{"formula": "α-cristobalite SiO2(101) with 4.9 single silanols per nm²", "case": "band of the O-H stretch of weakly hydrogen-bonded OH bonded to Si (3 modes per cell) at the reacting site after the step O-H* + SiMe3Cl → O-SiMe2Cl* + CH4, 1.6 nm² cell", "xc": "r²SCAN+rVV10", "remark": "such values missed their lab check in r2SCAN+rVV10; the product may have lower forms; rough for a hydrogen-bonded group", "anharmonic wavenumber estimated from a Morse potential [cm-1]": 3529}
{"formula": "(0001) surface of β-Si₃N₄ bearing 6.0 NH₂ and 6.0 NH per square nanometer", "case": "band of the symmetric N-H stretch of weakly hydrogen-bonded NH2 bonded to Si (3 modes per cell) at the reacting site before the step N-H* + Si(nPr)Cl3 → N-Si(nPr)Cl2* + HCl, cell covering 1.5 square nanometres", "xc": "r²SCAN+rVV10", "remark": "such values missed their lab check in r2SCAN+rVV10; rough for a hydrogen-bonded group", "anharmonic wavenumber estimated from a Morse potential [cm-1]": 3339}
{"formula": "OH-terminated α-Al₂O₃(0001) with 15.3 bridging OH nm⁻²", "case": "band of the O-H stretch of hydrogen-bonded OH bonded to two Al (the 3rd highest in wavenumber of 4 such; one mode per cell) at the reacting site before the step O-H* + O-MoF5* → (O)2MoF4* + HF (earlier: MoF6 binds at O-H and loses F as HF), cell covering 1.4 square nanometres", "xc": "r²SCAN+rVV10", "remark": "such values missed their lab check in r2SCAN+rVV10; rough for a hydrogen-bonded group", "anharmonic wavenumber estimated from a Morse potential [cm-1]": 3460}
{"formula": "GaN(101̄0) fully covered with Ga–NH₂ and N–H groups (one adsorbate per top-layer Ga or N)", "case": "band of the N-H stretch of weakly hydrogen-bonded NH bonded to three Ga (6 modes per cell), cell covering 1.0 square nanometres", "xc": "r²SCAN+rVV10", "remark": "rough for a hydrogen-bonded group", "anharmonic wavenumber estimated from a Morse potential [cm-1]": 3156}
{"formula": "AlN(101̄0) fully covered with Al–NH₂ and N–H groups (one adsorbate per top-layer Al or N)", "case": "band of the symmetric N-H stretch of weakly hydrogen-bonded NH2 bonded to Al (2 modes per cell) at the reacting site before the step N-H* + SiMe3(NMe2) → N-SiMe3* + HNMe2, cell covering 0.9 square nanometres", "xc": "r²SCAN+rVV10", "remark": "rough for a hydrogen-bonded group", "anharmonic wavenumber estimated from a Morse potential [cm-1]": 3280}
{"formula": "hydroxylated MgO(111), with 13.1 bridging OH per nm²", "case": "band of the O-H stretch of weakly hydrogen-bonded OH bonded to three Mg and Mo (2 modes per cell) at the reacting site after the step O-H* + MoO2Cl2 → O-MoO2Cl* + HCl, cell covering 0.9 square nanometres", "xc": "r²SCAN+rVV10", "remark": "such values missed their lab check in r2SCAN+rVV10; the product may have lower forms; rough for a hydrogen-bonded group", "anharmonic wavenumber estimated from a Morse potential [cm-1]": 3559}